SnGeS3Se in C2/m, #12, Cl_S center (next to 1 Ge and 2 Sn), 1 out of 12
functional: DFT-LDA
substitution energy: -1.09 eV

Cu in Fm-3m, Zn substituting for Cu, 1 in 27
functional: DFT (PBEsol)
remark: doubtful: it includes the strain energy of another functional's geometry
substitution energy: -0.21 eV

ZrMo2 Laves phase, Y_Zr center, 1 out of 8
functional: DFT (PBE)
substitution energy: 0.80 eV

TiSnS4 in Imma, #74, In_Sn center, 1 out of 6
functional: r2SCAN meta-GGA
substitution energy: 0.20 eV

Ge5Si9 in R3m, As substituting for Ge (site 4 of 5), 1 in 15
functional: DFT (PBE)
remark: doubtful: it includes the strain energy of another functional's geometry
substitution energy: 0.63 eV

pyrite-type AuSb2, Bi_Sb center, 1 out of 16
functional: r2SCAN meta-GGA
remark: doubtful: it includes the strain energy of another functional's geometry
substitution energy: 0.12 eV

LaAlTe3 in I-4m2, #119, Ba_La center, 1 out of 5
functional: DFT (PBEsol)
substitution energy: 0.89 eV

In2BrI in Amm2, Cl substituting for Br, 1 in 6
functional: PET-MAD-S 1.6 (machine-learned potential)
substitution energy: -0.15 eV

rubidium copper sulfide RbCu4S3 in P4/mmm, K at the Rb position, site fraction 1/4
functional: PET-MAD-S 1.6 (machine-learned potential)
substitution energy: 0.02 eV

Mg3Ag2Te4 in P-43m, #215, Bi_Te center, 1 out of 16
functional: PBE+D3
remark: doubtful: it includes the strain energy of another functional's geometry
substitution energy: 2.16 eV

BN, O_N center in a sheet, 1 out of 16
functional: DFT (PBEsol)
substitution energy: 1.66 eV

Al2SeS in R3m, #160, Pb_Al center (next to 1 Al and 3 Se), 1 out of 14
functional: PBE+D3(BJ)
substitution energy: 2.16 eV

TiNb3Al2C2 in P3m1, #156, N_C center (next to 6 Nb), 1 out of 8
functional: PET-OMAD-S (machine-learned potential)
substitution energy: -1.05 eV

zinc-blende CdTe, Al_Cd center, 1 out of 16
functional: DFT (PBEsol)
remark: doubtful
substitution energy: 0.74 eV

WMo3S7Te in P3m1, #156, Sb_Mo center (site 3 of 3), 1 out of 9
functional: PET-OMat-S+D3(BJ) (machine-learned potential)
substitution energy: 4.01 eV

NbMoS4 in P-6m2, #187, substitutional vanadium on the Nb site, 1 out of 4
functional: r2SCAN+rVV10
remark: doubtful: it includes the strain energy of another functional's geometry
substitution energy: 0.20 eV

CrSiTe3 in R-3, #148, Bi_Si center, 1 out of 6
functional: PBE+D3(BJ)
substitution energy: 0.49 eV

La2TiMoN4 in P-6m2, #187, C_N center (next to 3 La, 1 N and 3 Ti), 1 out of 16
functional: AM05
remark: doubtful: it includes the strain energy of another functional's geometry
substitution energy: 2.82 eV

WMoGe2Si2 in Cmmm, Al substituting for Ge, 1 in 12
functional: SevenNet-0 (machine-learned potential)
substitution energy: -0.60 eV

Sn3Ge3N8 in Imm2, Sb substituting for Ge (4-fold site), 1 in 6
functional: DFT (PBE)
remark: doubtful: it includes the strain energy of another functional's geometry
substitution energy: 1.19 eV

KO4Br in I4_1/a, #88, Na_K center, 1 out of 4
functional: optB88-vdW
remark: doubtful: it includes the strain energy of another functional's geometry
substitution energy: 0.69 eV

SnSi5C6 in P3m1, #156, N_C center (site 6 of 6), 1 out of 24
functional: SevenNet-0 (machine-learned potential)
substitution energy: -2.66 eV

Li4Co3OF8 in Cm, Fe substituting for Co (site 2 of 3), 1 in 9
functional: r2SCAN meta-GGA
substitution energy: -0.27 eV

BeTa3Ga in C2/m, #12, Sn_Ga center, 1 out of 6
functional: DFT (PBEsol)
remark: doubtful
substitution energy: 1.22 eV